Computed values

tetragonal Zn₅In₂S₈ [I4̄m2] by r²SCAN → ε_∞ 5.56, lattice contribution to the static dielectric constant 3.79, refractive index (RI) 2.36, n_max − n_min 0.005, reflectance in the transparent region below the gap 0.164, optical polarizability 46.7 Å³ per formula unit
cubic Zn₂Ti₃O₈ [P4₃32] by HSE06 → ε_∞ 4.48, refractive index (RI) 2.12, n_max − n_min 0.000, reflectance in the transparent region below the gap 0.128, optical polarizability 18.8 Å³ per formula unit
triclinic Y₄Se₇S [P1] by r²SCAN → ε_∞ 14.0, lattice contribution to the static dielectric constant 30.8, refractive index (RI) 3.75, n_max − n_min 1.519, reflectance in the transparent region below the gap 0.335, optical polarizability 53.3 Å³ per formula unit
CH3N4NaO2 [P21/c] by HSE06 → ε_∞ 2.39, refractive index (RI) 1.55, n_max − n_min 0.223, reflectance in the transparent region below the gap 0.046, optical polarizability 8.03 Å³ per formula unit
monoclinic CsCu₂ICl₂ [P2₁/m] by r2SCAN and r2SCAN+rVV10 → ε_∞ 3.62, lattice contribution to the static dielectric constant 2.48, refractive index (RI) 1.90, n_max − n_min 0.093, reflectance in the transparent region below the gap 0.097, optical polarizability 18.4 Å³ per formula unit
cubic HfSnF₆ [Fm3̄m] by HSE06 → ε_∞ 2.18, refractive index (RI) 1.47, n_max − n_min 0.000, reflectance in the transparent region below the gap 0.037, optical polarizability 11.5 Å³ per formula unit
monoclinic Ga₂Se₂S [Cc] by r²SCAN → ε_∞ 6.25, lattice contribution to the static dielectric constant 3.72, refractive index (RI) 2.50, n_max − n_min 0.069, reflectance in the transparent region below the gap 0.184, optical polarizability 18.5 Å³ per formula unit
monoclinic CaMn(SO₄)₂ [C2/m] by r2SCAN+U and HSE06 (remark: has imaginary modes) → ε_∞ 2.54, refractive index (RI) 1.59, n_max − n_min 0.012, reflectance in the transparent region below the gap 0.053, optical polarizability 12.6 Å³ per formula unit, maximum polar-mode LO frequency ω_LO 1261 cm^-1
BiIrO4 [C2/c] by HSE06 → ε_∞ 15.9, refractive index (RI) 3.99, n_max − n_min 0.833, reflectance in the transparent region below the gap 0.359, optical polarizability 14.7 Å³ per formula unit
rhombohedral SrMn₃(CO₃)₄ [R32] by r2SCAN+U and HSE06 (remark: has imaginary modes) → ε_∞ 2.86, refractive index (RI) 1.69, n_max − n_min 0.188, reflectance in the transparent region below the gap 0.066, optical polarizability 20.9 Å³ per formula unit, maximum polar-mode LO frequency ω_LO 1592 cm^-1
monoclinic Er₂OS₂ [P2₁/c] by HSE06 → ε_∞ 5.52, refractive index (RI) 2.35, n_max − n_min 0.080, reflectance in the transparent region below the gap 0.162, optical polarizability 13.4 Å³ per formula unit
NiC4N6 [P42/mnm] by r2SCAN and HSE06 → ε_∞ 2.75, lattice contribution to the static dielectric constant 0.70, refractive index (RI) 1.66, n_max − n_min 0.425, reflectance in the transparent region below the gap 0.061, optical polarizability 14.2 Å³ per formula unit
monoclinic PrTa₃O₉ [P2₁/m] by r²SCAN (remark: has imaginary modes) → ε_∞ 4.85, refractive index (RI) 2.20, n_max − n_min 0.138, reflectance in the transparent region below the gap 0.141, optical polarizability 22.7 Å³ per formula unit, maximum polar-mode LO frequency ω_LO 940 cm^-1
monoclinic AgPO₃ [P2₁/c] by r²SCAN → ε_∞ 3.12, lattice contribution to the static dielectric constant 6.05, refractive index (RI) 1.77, n_max − n_min 0.052, reflectance in the transparent region below the gap 0.077, optical polarizability 6.54 Å³ per formula unit
cubic SrO [Pm3̄m] by HSE06 → ε_∞ 3.90, refractive index (RI) 1.98, n_max − n_min 0.000, reflectance in the transparent region below the gap 0.107, optical polarizability 3.51 Å³ per formula unit; vs lab value: SrO (Fm-3m): electronic permittivity = 3.31 (square of refractive index, labelled sodium D line); SrO (rock-salt, Fm-3m): refractive index = 1.87 (at 589 nm)
SrTiV2O8 [C2/m] by r²SCAN → ε_∞ 4.21, lattice contribution to the static dielectric constant 17.4, refractive index (RI) 2.05, n_max − n_min 0.189, reflectance in the transparent region below the gap 0.119, optical polarizability 21.3 Å³ per formula unit